First-principles data

substrate-free film of 7 cation layers cut parallel to (0001) from a wurtzite-type GaN crystal (P63mc), 2×2 cell, 3 OH⁻ on the positive face and 3 H⁺ on the negative face, 1 Sc substituting Ga per 35 Å² cell, dopants in the outermost cation layer of the positive face by r2SCAN on r2SCAN+rVV10 geometries (remark: the same calculation in r2SCAN+rVV10 missed its lab check) -> segregation energy from the film's middle (negative if favorable) -2.001 eV per Sc
monoclinic ZrO2 (space group P21/c), Ru on Zr's site, charge 0, spin 1, about C1 symmetry, nucleus: Zr with 7 O at 2.05 to 2.26 Å, 3.17 Å from the atom with the most spin by r2SCAN on HSE06 geometries -> net spin on the atom (in its Voronoi cell) 0.003 electrons
SiH4* + Br* -> SiH3* + HBr* on Mo/Si-terminated tetragonal MoSi2 (110) by RPBE//rev-vdW-DF2 -> activation barrier from the separately adsorbed reactants 1.22 eV
near-interface Si vacancy, Hf0.5Zr0.5O2/SiO2 on (001) Si, Si side of interface 1 (upper Si(001) face adjoining SiO2), depth 7.2 Å, site with 4 Si neighbors by HISS (remark: one site in one model; a nearby site is lower; a lower state of another sort isn't counted; the defect moves or rebonds away from this site; the same calculation in HSE06 missed its lab check) -> effective correlation energy U (charge 0) 0.13 eV, effective correlation energy U (charge -1) 0.65 eV
vacuum-separated ZrO2 (101) slab containing 6 cation planes and constructed from the tetragonal structure (space group P42/nmc), indexed with a = 3.6 Å, b = 3.6 Å, c = 5.2 Å, clean slab, 2 Zr replaced by Nd in the middle layers, with 1 O vacancy, per 45 Å² cell by one-shot HSE06 on r2SCAN+rVV10 orbitals and geometries (remark: not checked against measurements; the doped film is only metastable; includes a rearrangement of a face) -> solution energy (taking up hexagonal Nd2O3 and giving off monoclinic ZrO2) -0.182 eV per Nd
indium zinc oxide (amorphous, 2 In per 1 Zn), In atom (neighbours O at 2.07, 2.11, 2.21 and 2.24 Å; H at 1.75 Å; nearest metal Zn at 3.25 Å; 1.75 Å from the defect) at an O vacancy holding two H (charge 0; as two H on metals; the missing O was bonded to 4 In; nearest metals In at 2.1 Å, In at 2.3 Å, In at 2.4 Å, In at 2.8 Å and Zn at 3.7 Å) by HSE06 ΔSCF on r2SCAN geometries (remark: not checked against measurements; a learned potential made the glass) -> core-level In 3d binding-energy shift (relative to its element's mean in the defect-free film) 0.00 eV
amorphous In-Zn oxide (In:Zn = 1:2), Zn atom (bonded to 4 O at 1.92 to 2.16 Å), defect-free, quenched sample 4 by r²SCAN (remark: such values missed their lab check; a learned potential made the glass) -> quadrupole coupling C_Q of ⁶⁷Zn 25.8 MHz, field-gradient asymmetry η 0.75
amorphous In-Ga oxide (In:Ga = 2:1), O atom (bonded to 3 In and 1 Ga; 3.93 Å from the defect) at an O vacancy (charge 0; the missing O was bonded to 2 In and 1 Ga; nearest metals In at 1.7 Å, In at 1.9 Å, Ga at 2.0 Å, In at 3.6 Å and In at 3.8 Å) by HSE06 on r2SCAN geometries (remark: such values missed their lab check; a learned potential made the glass) -> quadrupole coupling C_Q of ¹⁷O 2.12 MHz
diffusion of the interstitial H along the coincidence interface of Si-terminated CoSi2(111) with N-terminated wurtzite AlN(000-1), commensurate 9:13 interface supercell, rotated 13.9°, AlN strained 0.7%/0.7% by GGA-PBEsol (remark: the same calculation in r2SCAN missed its lab check; an idealized interface) -> segregation energy from the same defect in bulk CoSi2 (negative if bound) -0.92 eV
a Si vacancy with added H near the interface of amorphous SiO2 on amorphous InGaZnO4, 1.8 Å into the amorphous SiO2 from interface 1 by TASK (remark: one site in one model; the passivant doesn't stay bonded at the defect; the defect moves or rebonds away from this site; includes a wider rearrangement of the stack; an unsure charge correction; the same calculation in HSE06 missed its lab check) -> transition level above valence band of amorphous InGaZnO4 (-1/-3) 1.16 eV
beta-Ga2O3 (space group C2/m, #12), Ag substituting for Ga (Ag_Ga), charge -1, spin 1/2, on the Ga site with 6 O at a mean 2.00 Å, about C1 symmetry, nucleus: O with 3 Ga at 1.85 to 2.04 Å and 1 Ag at 2.25 Å, 2.25 Å from the atom with the most spin by PBEsol on HSE06 geometries -> isotropic ¹⁷O hyperfine coupling a -32.9 MHz, axial ¹⁷O hyperfine coupling b (A∥ = a + 2b) -14.2 MHz, quadrupole coupling eQVzz/h of ¹⁷O -2.67 MHz, net spin on the atom (in its Voronoi cell) 0.087 electrons
gallium zinc oxide (amorphous, 5 Ga per 1 Zn), Ga atom (bonded to 5 O at 1.85 to 2.21 Å), non-defective cell, melt-quench realization 5 by r²SCAN (remark: such values missed their lab check; a learned potential made the glass) -> quadrupole coupling C_Q of ⁷¹Ga -22.1 MHz, field-gradient asymmetry η 0.34